Simulation summary

formula  system  theory  remark  log₁₀ of the rate coefficient in cm³ molecule⁻¹ s⁻¹ at 100 °C in the high-pressure limit  log₁₀ of the rate coefficient in cm³ molecule⁻¹ s⁻¹ at 200 °C in the high-pressure limit  log₁₀ of the rate coefficient in cm³ molecule⁻¹ s⁻¹ at 300 °C in the high-pressure limit  log₁₀ of the rate coefficient in cm³ molecule⁻¹ s⁻¹ at 400 °C in the high-pressure limit
gas-phase formation of SiBr$_2$(OCH$_3$)$_2$ and HBr from SiBr$_3$OCH$_3$ and CH$_3$OH by protonolysis  -  transition-state theory with Eckart tunneling on CCSD(T)//ωB97X-D3(BJ)  the same calculation in ωB97M-V missed its lab check on rates; its basis overbinds saddles with such heavy atoms, so the barrier is probably too low  -23.1  -21.4  -20.3  -19.5
gas-phase ligand exchange Ni(tmeda)Cl2 + SiH2I2 → Ni(tmeda)ClI + SiH2ClI  tmeda: tetramethylethylenediamine  transition-state theory with Eckart tunneling on ωB97M-V//ωB97X-D3(BJ)  not checked against measurements  -21.6  -20.6  -19.9  -19.4